Computed values

According to r²SCAN ΔSCF on r²SCAN+rVV10 geometries, a C atom (in C7H6O; bonded to H and 2 C; one of 5 alike) of reacted benzaldehyde (inserted into a surface Si-O bond) on amorphous SiO2 with 4.1 OH per nm² (coverage 0.69 per nm²) (remark: its lab check passed, but had no case like this; one small patch, and a learned potential made the glass; the surface is metastable, as it has a lower form; other products may be lower) has a core-level C 1s binding energy (from the vacuum level of the adsorbate-free surface, calibrated to one measured line) of 290.16 eV.

At the r²SCAN level, a freestanding 1.12-nm-thick (101)-oriented thin film of CuAl2 intermetallic (space group I4/mcm) (18 atomic planes, both surfaces ending in Al 0.34 Å above the adjacent Cu plane as cut) (remark: partly reconstructed from the ideal cut) shows a relaxed interlayer spacing (layers 1 and 2 from the top) of 0.263 Å, a relaxed interlayer spacing (layers 2 and 3 from the top) of 0.385 Å and a relaxed interlayer spacing (layers 3 and 4 from the top) of 1.149 Å.

At the PBEsol ΔSCF on r²SCAN+rVV10 geometries level, a surface Ti atom (bonded to H and 5 N; 0.1 Å above the adsorbate-free surface's top heavy atom) beside reacted HF (split into F (on Ti) and H (on Ti)) on bare (100) face of TiN (adsorption density 0.86 nm⁻²) (remark: its lab check passed, but had no case like this; its calibration, in a metal, may not carry over; other products may be lower) shows a core-level Ti 2p3/2 binding energy (from the Fermi level, calibrated to one measured line) of 454.90 eV.

At the transition-state theory on r²SCAN+rVV10 level, (tert-butylimido)tris(dimethylamido)tantalum adsorbed on bare Ru(0001) surface (cell footprint 1.01 nm², gas pressure set to 10 Pa) (remark: crowded by its periodic images) shows a log10 of the equilibrium fractional coverage by the intact molecule, ignoring reactions (250 °C) of 0.0.

According to r²SCAN+rVV10, an isolated slab with 8 metal-atom layers built from bulk P21/c ZrO2 in the (110) orientation (uncapped, biaxial strain: -1.5%) (remark: not checked against measurements) has a mean cation Bader charge in cation layer 1 (counted from the surface, mean of both faces) of 2.59 e, a mean cation Bader charge in cation layer 2 (counted from the surface, mean of both faces) of 2.65 e, a mean cation Bader charge in cation layer 3 (counted from the surface, mean of both faces) of 2.67 e and a mean cation Bader charge in cation layer 4 (counted from the surface, mean of both faces) of 2.67 e.

According to RPBE + transition-state theory with r²SCAN vibrations, the Vac(Ni) defect in NiSi (nickel silicide) (space group Pnma) (remark: the same calculation in r2SCAN missed its lab check on diffusion in compounds; a lower path may exist) has a log10 of the defect's own diffusion coefficient in cm²/s at 300 °C (along a) of -19.8.

At the RPBE//rev-vdW-DF2 level, the surface reaction CHCHCHCCHO* + O* ⟶ CCHCHCCHO* + OH* on the Ir(111) slab (remark: not checked against measurements) shows a reaction energy (each species adsorbed separately) of 0.27 eV.

According to HSE, a vacancy of C in C (space group Fd-3m) (in its lowest form at each charge) (remark: the spin is unsure) has a relaxation volume (charge 0) of 0.8 Å³, a slope of the formation energy with tensile biaxial strain in the (001) plane (charge 0, minimum over orientations) of -116 meV/%, a slope of the formation energy with tensile biaxial strain in the (001) plane (charge 0, maximum over orientations) of -4 meV/%, a slope of the formation energy with tensile strain under uniaxial stress along [110] (charge 0, minimum over orientations) of -57 meV/% and a slope of the formation energy with tensile strain under uniaxial stress along [110] (charge 0, maximum over orientations) of -2 meV/%.